{"formula": "PdP2", "sg": "C2/c", "case": "self-trapped hole", "xc": "r²SCAN", "remark": "no self-trapped carrier was found", "trapping energy [eV]": 0.00}
{"formula": "CoAsS", "sg": "Pmn21", "case": "small electron polaron", "xc": "r²SCAN", "remark": "no self-trapped carrier was found", "trapping energy [eV]": 0.00}
{"formula": "BeCdGe2P4", "sg": "I-4", "case": "self-trapped hole (STH)", "xc": "r²SCAN", "remark": "no self-trapped carrier was found", "trapping energy [eV]": 0.00}
{"formula": "ordered Ga0.5Al0.5F3", "sg": "R-3", "case": "self-trapped hole (STH)", "xc": "r²SCAN", "trapping energy [eV]": 1.74, "level above valence band [eV]": 4.12, "distortion energy [eV]": 2.38, "hopping barrier [eV]": 0.20}
{"formula": "KH3Se2O8", "sg": "P21/c", "case": "self-trapped hole (STH)", "xc": "r²SCAN", "trapping energy [eV]": 1.46, "level above valence band [eV]": 3.35, "distortion energy [eV]": 1.89}
{"formula": "NaSi", "sg": "C2/c", "case": "self-trapped hole (STH)", "xc": "r²SCAN", "remark": "no self-trapped carrier was found", "trapping energy [eV]": 0.00}
{"formula": "Na14Cd2O9", "sg": "P-3", "case": "self-trapped electron", "xc": "r²SCAN", "remark": "no self-trapped carrier was found", "trapping energy [eV]": 0.00}
{"formula": "Sc2(CN2)3", "sg": "R-3c", "case": "small electron polaron", "xc": "r²SCAN", "trapping energy [eV]": 0.16, "level below conduction band [eV]": 0.96, "distortion energy [eV]": 0.80}